DFT results

| Crystal | Case | Functional | Remark | Atoms-in-molecules (AIM) charge on the Te undergoing attack [e] | Bader effective charge of the departing O atom [e] | QTAIM charge of the molecule's N atom [e] | AIM charge on the hydrogen atom being transferred [e] |
|---|---|---|---|---|---|---|---|
| amorphous TeO2 | reaction Te-O + NH3 → Te-NH2 + H-O of one molecule with one Te-O bond, at one 1.99 Å bond picked as typical, with the attacked Te bonded to 4 O, and the leaving O to 2 Te at an angle of 123° to the bond, in the product | r²SCAN+rVV10 | a learned potential made the glass; other bonds change too; the attacked bond doesn't fully break | 2.25 | -1.27 | -1.32 | 0.65 |